{"compound": "orthorhombic F6NO2Os", "space_group": "#65", "method": "r²SCAN+rVV10", "binding energy per atom relative to free atoms (SOC included) [eV/atom]": 3.90}
{"compound": "orthorhombic NiPt2Rb2S4", "space_group": "#69", "method": "r²SCAN+rVV10", "binding energy per atom relative to free atoms (SOC included) [eV/atom]": 4.16}
{"compound": "monoclinic F8H2IrK2", "space_group": "#14", "method": "r²SCAN", "binding energy per atom relative to free atoms (SOC included) [eV/atom]": 3.74}
{"compound": "LiHfF5", "space_group": "C2/c", "method": "r²SCAN", "binding energy per atom relative to free atoms (SOC included) [eV/atom]": 5.49}
{"compound": "monoclinic LiO6PtY2", "space_group": "#14", "method": "r²SCAN", "binding energy per atom relative to free atoms (SOC included) [eV/atom]": 5.70}
{"compound": "cubic C6N6NiPt", "space_group": "#225", "method": "r²SCAN", "binding energy per atom relative to free atoms (SOC included) [eV/atom]": 5.69}
{"compound": "monoclinic CaF5Pt", "space_group": "#15", "method": "r²SCAN", "binding energy per atom relative to free atoms (SOC included) [eV/atom]": 4.24}
{"compound": "rhombohedral O8PtRb3Y3", "space_group": "#166", "method": "r²SCAN", "binding energy per atom relative to free atoms (SOC included) [eV/atom]": 5.34}
{"compound": "cubic H6K2Pt", "space_group": "#225", "method": "r²SCAN", "binding energy per atom relative to free atoms (SOC included) [eV/atom]": 2.80}
{"compound": "rhombohedral K2O8W", "space_group": "#167", "method": "r²SCAN", "binding energy per atom relative to free atoms (SOC included) [eV/atom]": 4.15}
{"compound": "triclinic Cl10La6Os", "space_group": "#2", "method": "r²SCAN+rVV10", "binding energy per atom relative to free atoms (SOC included) [eV/atom]": 5.01}
{"compound": "monoclinic F5Pt", "space_group": "#15", "method": "r²SCAN+rVV10", "binding energy per atom relative to free atoms (SOC included) [eV/atom]": 3.02}
{"compound": "TaNb2O7F", "space_group": "Cmmm", "method": "r²SCAN", "binding energy per atom relative to free atoms (SOC included) [eV/atom]": 6.75}
{"compound": "Na2Li6PtO6", "space_group": "R-3", "method": "r²SCAN", "binding energy per atom relative to free atoms (SOC included) [eV/atom]": 3.96}
{"compound": "monoclinic Hf2O12SV2", "space_group": "#9", "method": "r²SCAN", "binding energy per atom relative to free atoms (SOC included) [eV/atom]": 6.15}
{"compound": "trigonal KO8Os2Rb3", "space_group": "#164", "method": "r²SCAN", "binding energy per atom relative to free atoms (SOC included) [eV/atom]": 4.46}
{"compound": "monoclinic O7Ta2Zn2", "space_group": "#15", "method": "r²SCAN", "binding energy per atom relative to free atoms (SOC included) [eV/atom]": 5.95}
{"compound": "alpha-F7K2Ta", "method": "r²SCAN", "binding energy per atom relative to free atoms (SOC included) [eV/atom]": 5.01}
{"compound": "trigonal F6KNaPt", "space_group": "#149", "method": "r²SCAN", "binding energy per atom relative to free atoms (SOC included) [eV/atom]": 3.71}
{"compound": "K3TaS4", "space_group": "Pnma", "method": "r²SCAN+rVV10", "binding energy per atom relative to free atoms (SOC included) [eV/atom]": 4.34}
{"compound": "rhombohedral F6IrNa", "space_group": "#148", "method": "r²SCAN", "binding energy per atom relative to free atoms (SOC included) [eV/atom]": 3.70}
{"compound": "Rb3OsCl8", "space_group": "P63mc", "method": "r²SCAN+rVV10", "binding energy per atom relative to free atoms (SOC included) [eV/atom]": 3.25}
{"compound": "monoclinic IrNa3O6Sc2", "space_group": "#12", "method": "r²SCAN", "binding energy per atom relative to free atoms (SOC included) [eV/atom]": 5.35}
{"compound": "Y2W2O9", "space_group": "P21/c", "method": "r²SCAN", "binding energy per atom relative to free atoms (SOC included) [eV/atom]": 6.77}
{"compound": "monoclinic Ca2IrK3O6", "space_group": "#12", "method": "r²SCAN", "binding energy per atom relative to free atoms (SOC included) [eV/atom]": 4.50}
{"compound": "rhombohedral Al4IrNi2Ru", "space_group": "#166", "method": "r²SCAN", "binding energy per atom relative to free atoms (SOC included) [eV/atom]": 5.26}
{"compound": "monoclinic K2O4OsRb2", "space_group": "#12", "method": "r²SCAN", "binding energy per atom relative to free atoms (SOC included) [eV/atom]": 3.92}
{"compound": "monoclinic Ca2O6RhTa", "space_group": "#14", "method": "r²SCAN", "binding energy per atom relative to free atoms (SOC included) [eV/atom]": 6.15}
{"compound": "cubic F6IrLiRb2", "space_group": "#225", "method": "r²SCAN", "binding energy per atom relative to free atoms (SOC included) [eV/atom]": 4.04}
{"compound": "monoclinic K3S11Ta2", "space_group": "#15", "method": "r²SCAN+rVV10", "binding energy per atom relative to free atoms (SOC included) [eV/atom]": 4.26}
{"compound": "rhombohedral CaF6Os", "space_group": "#148", "method": "r²SCAN", "binding energy per atom relative to free atoms (SOC included) [eV/atom]": 4.66}
{"compound": "KLiWO4", "space_group": "Cc", "method": "r²SCAN", "binding energy per atom relative to free atoms (SOC included) [eV/atom]": 5.45}